First-principles data

At the PBE0-D3(BJ)/SMD//B3LYP-D4 level, aqueous-phase Ti–O bond scission in the TiO2 cluster model Ti(OH)3-OTi(OH)3 by CH3COOH (3 additional explicit H₂O, etchant at 1 mol L⁻¹, path starting with binding of the new group at the metal center) (remark: this method missed its lab check; the change with temperature is unreliable; rough, as its top isn't a saddle; B3LYP-D4 and ωB97M-V disagree, so the saddle may be misplaced; the metal has fewer neighbors than in many solids, so may react far more easily than its film; the metal may hold too few waters; ωB97M-V's barriers on metals are below measured ones; forms with a further bridge, which can be much lower, were left out) shows a log10 of the Eyring rate per bond in s⁻¹ (80 °C, 1 mol/L of etchant) of 5.4.

According to DFT (r2SCAN), one impact of a neutral 50 eV Ar atom on Cl-terminated Si0.5Ge0.5(100)-(2×1) (one Cl per dimer atom) (θ_in = 0°, aimed 0.1 Å from the topmost atom, here Cl, along a line 0.10 Å from Cl 2.0 Å above the top and 0.75 Å from Ge in the top level, surface at 0 K, at peak projectile force) (remark: not checked against measurements; one trajectory, not a mean) has a potential energy (relative to the slab at rest and the projectile far away) of 26.58 eV.